Relaxed structures from a DFT study of vanadium (V, which isn't a vacancy) on Sc's site in ScAl7N8 (Cm)

They can include metastable forms and reference structures, such as a clean host or a free molecule. Learned potentials proposed many of the starting structures, and made any amorphous part.

A periodic cell (Al28N32Sc3V, net moment 2 μB), relaxed in DD-RSH-CAM with forces of up to 0.15 eV/Å left:
64
Lattice="-5.0116 6.3218 5.4805 5.0116 6.3218 -5.4805 -5.0257 6.3218 -5.484" pbc="T T T"
Al 0.024 11.057 -8.229
N -0.63 9.496 -7.424
Al -2.517 9.487 -7.332
Al -2.446 12.644 -7.31
N -0.529 12.643 -7.299
Al -2.516 15.799 -7.332
V -5.013 6.322 -5.482
N -3.007 6.322 -5.483
Al 0.027 6.321 -5.455
N 1.974 6.321 -5.468
Al -4.986 9.467 -5.462
N -3.033 9.488 -5.471
Sc -0.017 9.485 -5.482
N 2.056 9.476 -5.481
N -2.965 12.643 -5.484
Al -4.986 15.82 -5.461
N -3.032 15.799 -5.471
N -0.6 7.809 -4.506
N -5.581 7.936 -4.532
Al -2.489 7.883 -4.543
Al 2.558 7.906 -4.547
N -5.6 10.959 -4.5
Al -2.468 11.082 -4.534
N -0.583 11.156 -4.48
Al -2.469 14.205 -4.534
N -5.6 14.327 -4.5
N -5.582 17.351 -4.532
N -3.081 4.728 -2.725
Al 0.024 4.764 -2.744
N 1.94 4.757 -2.734
Al -4.988 7.907 -2.749
N -3.081 7.915 -2.725
Al 0.024 7.879 -2.744
N 1.94 7.886 -2.735
Al -4.993 11.04 -2.736
N -3.078 11.054 -2.721
Al 0.032 11.085 -2.716
Al -4.994 14.247 -2.736
N -3.079 14.233 -2.721
N -0.622 6.322 -1.933
N -5.64 9.469 -1.945
N -0.599 12.643 -1.863
Al -2.437 3.161 -1.826
N -0.521 3.165 -1.827
Al -2.509 6.322 -1.843
Al -2.435 9.481 -1.826
N -0.519 9.478 -1.826
Al -7.474 12.643 -1.823
N -5.552 12.643 -1.823
Al -2.501 12.644 -1.831
Al -4.982 6.322 0.037
N -3.022 6.322 0.02
Sc -0.008 6.321 0.002
Sc -5.028 9.48 -0.002
N -2.955 9.489 -0.001
Al -2.459 4.718 0.946
Al -2.459 7.925 0.946
Al -7.501 11.082 0.937
Al -2.454 11.059 0.934
N -5.595 7.809 1.001
N -5.612 11.155 0.974
N -3.073 4.751 2.756
Al -4.98 7.88 2.765
N -3.073 7.891 2.756

A periodic cell (Al28N32Sc3V, charge -1, net moment 3 μB), relaxed in DD-RSH-CAM:
64
Lattice="-5.0116 6.3218 5.4805 5.0116 6.3218 -5.4805 -5.0257 6.3218 -5.484" pbc="T T T"
Al 0.02 11.061 -8.241
N -0.629 9.485 -7.412
Al -2.516 9.484 -7.325
Al -2.443 12.643 -7.303
N -0.534 12.643 -7.291
Al 0.013 6.322 -5.451
N 1.973 6.321 -5.466
N -3.035 9.482 -5.467
Sc -0.008 9.479 -5.483
N 2.058 9.483 -5.483
N -2.957 12.643 -5.474
N -3.035 15.805 -5.467
Al -4.996 9.455 -5.445
Al -4.996 15.832 -5.445
N -0.588 7.817 -4.492
Al -2.489 7.863 -4.549
Al 2.572 7.911 -4.537
N -5.613 8.006 -4.476
N -5.6 10.976 -4.504
Al -2.465 11.071 -4.535
N -0.582 11.145 -4.498
Al -2.465 14.215 -4.536
N -5.6 14.311 -4.504
N -5.613 17.281 -4.476
Al -4.991 7.904 -2.76
N -3.077 4.727 -2.722
Al 0.024 4.76 -2.736
N 1.932 4.759 -2.719
N -3.077 7.916 -2.722
Al 0.024 7.883 -2.735
N 1.932 7.884 -2.719
Al -4.994 11.038 -2.739
N -3.084 11.046 -2.728
Al 0.029 11.093 -2.725
Al -4.994 14.248 -2.739
N -3.084 14.241 -2.728
N -0.635 12.643 -1.977
N -0.629 6.321 -1.929
N -5.641 9.48 -1.932
Al -2.438 3.161 -1.827
N -0.524 3.162 -1.824
Al -2.516 6.321 -1.847
Al -7.528 9.481 -1.845
Al -2.438 9.482 -1.827
N -0.525 9.481 -1.824
Al -7.465 12.643 -1.814
N -5.537 12.643 -1.835
Al -2.498 12.643 -1.841
Al -4.989 6.321 0.034
N -3.029 6.321 0.017
Sc 0.002 6.322 -0.001
Sc -5.02 9.486 -0.003
N -2.954 9.481 -0.002
N -7.923 12.643 -0.014
V -0.007 12.643 -0.036
Al -2.457 4.722 0.944
Al -2.457 7.921 0.944
Al -7.5 11.102 0.932
Al -2.439 11.054 0.944
N -5.593 7.82 0.982
N -5.599 11.148 0.988
N -3.069 4.75 2.75
Al -4.983 7.871 2.755
N -3.069 7.893 2.75

A periodic cell (Al28N32Sc3V, charge -2, net moment 4 μB), relaxed in DD-RSH-CAM with forces of up to 0.15 eV/Å left:
64
Lattice="-5.0116 6.3218 5.4805 5.0116 6.3218 -5.4805 -5.0257 6.3218 -5.484" pbc="T T T"
Al 0.008 11.061 -8.21
N -0.63 9.484 -7.377
Al -2.514 9.484 -7.312
Al -2.441 12.643 -7.293
N -0.532 12.644 -7.263
N -2.816 6.334 -5.478
Al -0.025 6.323 -5.463
N 1.925 6.317 -5.47
Al -4.994 9.405 -5.459
N -3.028 9.488 -5.457
N 2.064 9.474 -5.487
N -2.954 12.643 -5.466
Sc -5.026 12.662 -5.482
N -2.994 15.791 -5.466
Al -4.976 15.946 -5.493
Sc 0 9.49 -5.449
Al 2.586 7.882 -4.555
N -0.578 7.82 -4.488
Al -2.479 7.874 -4.546
N -5.609 7.951 -4.508
N -5.587 10.964 -4.532
Al -2.452 11.077 -4.518
N -0.568 11.15 -4.453
Al -2.456 14.212 -4.527
N -5.591 14.353 -4.528
N -5.663 17.293 -4.408
Al -5.004 7.886 -2.783
Al -5.003 11.034 -2.76
Al -5.009 14.268 -2.756
N -3.084 4.729 -2.722
Al 0.02 4.758 -2.729
N 1.921 4.759 -2.699
N -3.093 7.906 -2.728
Al 0.024 7.873 -2.738
N 1.938 7.878 -2.721
N -3.1 11.043 -2.726
N -3.109 14.257 -2.734
Al 0.042 11.112 -2.605
N -5.639 9.47 -1.954
N -0.712 12.698 -2.012
N -0.631 6.316 -1.929
Al -7.523 9.483 -1.853
N -5.539 12.645 -1.863
Al -2.443 3.161 -1.83
N -0.534 3.175 -1.829
Al -2.516 6.323 -1.849
N -0.561 9.433 -1.849
Al -2.453 9.472 -1.833
Al -7.474 12.64 -1.812
Al -2.536 12.657 -1.84
V 0.094 12.51 -0.136
N -3.017 6.326 0.016
Sc -5.035 9.484 -0.014
N -2.972 9.493 -0.007
Al -4.982 6.32 0.067
Al -2.443 4.715 0.931
Al -2.445 7.942 0.936
Al -7.492 11.096 0.926
N -5.582 7.829 0.988
N -5.59 11.14 0.994
Al -2.466 11.068 0.954
N -3.039 4.747 2.726
N -3.061 7.901 2.744
Al -4.984 7.882 2.782

A periodic cell (Al28N32Sc3V, charge -3, net moment 5 μB), relaxed in DD-RSH-CAM:
64
Lattice="-5.0116 6.3218 5.4805 5.0116 6.3218 -5.4805 -5.0257 6.3218 -5.484" pbc="T T T"
Al 0.003 11.079 -8.26
N -0.63 9.503 -7.412
Al -2.507 9.485 -7.33
Al -2.435 12.643 -7.289
N -0.528 12.643 -7.261
Al -0.111 6.321 -5.453
N 1.844 6.321 -5.461
Al -4.967 9.336 -5.491
N -2.986 9.504 -5.457
Sc -0.016 9.503 -5.47
N 2.043 9.466 -5.499
Sc -5.021 12.643 -5.483
N -2.949 12.643 -5.461
N -2.986 15.783 -5.457
Al -4.967 15.95 -5.491
N -2.663 6.321 -5.422
Al 2.555 7.867 -4.56
N -5.579 10.936 -4.553
N -5.579 14.35 -4.553
Al -2.461 7.891 -4.531
N -0.563 7.854 -4.468
N -5.653 7.957 -4.475
Al -2.442 11.086 -4.502
N -0.556 11.152 -4.451
Al -2.442 14.2 -4.502
N -5.653 17.33 -4.475
Al -5.008 7.886 -2.78
Al -5.033 11.019 -2.768
Al -5.033 14.268 -2.768
N -3.091 4.73 -2.72
Al 0.03 4.753 -2.725
N 1.932 4.768 -2.705
N -3.091 7.913 -2.72
Al 0.03 7.89 -2.725
N 1.932 7.875 -2.705
N -3.141 11.025 -2.732
N -3.141 14.261 -2.732
Al 0.046 11.133 -2.589
N -0.832 12.643 -2.016
Al -2.514 6.321 -1.855
N -0.627 6.321 -1.932
N -5.642 9.461 -1.931
N -5.563 12.643 -1.881
Al -2.456 3.157 -1.833
N -0.557 3.191 -1.838
Al -7.519 9.48 -1.85
Al -2.456 9.486 -1.833
N -0.557 9.452 -1.838
Al -7.526 12.643 -1.802
Al -2.609 12.643 -1.819
V -9.791 12.643 -0.182
N -3.008 6.321 0.007
Sc -5.028 9.462 0.01
N -2.968 9.499 -0.018
Al -4.974 6.321 0.079
Al -2.432 4.694 0.914
Al -2.432 7.949 0.914
Al -7.473 11.073 0.949
Al -2.456 11.097 0.92
N -5.568 7.812 1.03
N -5.575 11.111 1.012
N -3.025 4.725 2.701
N -3.025 7.918 2.701
Al -4.966 7.832 2.891

A periodic cell (Al28N32Sc3V, charge -4, net moment 4 μB), relaxed in DD-RSH-CAM with forces of up to 0.13 eV/Å left:
64
Lattice="-5.0116 6.3218 5.4805 5.0116 6.3218 -5.4805 -5.0257 6.3218 -5.484" pbc="T T T"
Al 0.014 11.081 -8.269
Al -2.487 9.511 -7.352
N -0.614 9.533 -7.404
Al -2.426 12.643 -7.295
N -0.516 12.643 -7.268
Al -0.242 6.321 -5.456
Al -4.964 9.333 -5.509
N 2.053 9.444 -5.531
N -2.984 9.506 -5.472
Sc -0.002 9.521 -5.461
Sc -5.01 12.643 -5.498
N -2.941 12.643 -5.471
N -2.984 15.78 -5.472
Al -4.964 15.954 -5.509
N -2.584 6.321 -5.403
N 1.764 6.322 -5.439
Al 2.551 7.849 -4.58
N -5.566 10.926 -4.592
N -5.566 14.361 -4.592
N -5.641 7.939 -4.491
Al -2.458 7.907 -4.533
N -0.571 7.885 -4.459
Al -2.443 11.092 -4.495
Al -2.443 14.195 -4.495
N -5.641 17.347 -4.491
N -0.552 11.17 -4.438
Al -4.997 7.884 -2.788
Al -5.089 11.008 -2.783
N -3.201 11.009 -2.76
Al -5.089 14.278 -2.783
N -3.201 14.277 -2.76
N -3.083 4.726 -2.727
Al 0.039 4.734 -2.728
N 1.941 4.786 -2.713
N -3.083 7.917 -2.727
Al 0.039 7.909 -2.728
N 1.941 7.857 -2.713
Al 0.09 11.243 -2.538
N -1.022 12.643 -1.953
Al -2.447 3.128 -1.857
Al -2.503 6.321 -1.87
N -0.617 6.321 -1.949
N -5.626 9.432 -1.924
Al -7.499 9.454 -1.872
Al -2.447 9.515 -1.857
N -5.587 12.643 -1.909
N -0.544 3.166 -1.846
N -0.544 9.477 -1.846
Al -7.681 12.643 -1.845
Al -2.768 12.643 -1.813
V -9.782 12.643 -0.268
N -2.958 9.521 -0.05
N -2.992 6.321 -0.009
Sc -5.014 9.443 0.02
Al -4.96 6.322 0.083
Al -2.41 4.664 0.879
Al -2.41 7.979 0.879
Al -7.47 11.057 0.948
Al -2.461 11.116 0.9
N -5.564 7.794 1.043
N -5.582 11.08 1.022
N -2.947 4.631 2.634
N -2.947 8.012 2.634
Al -4.922 7.721 2.942
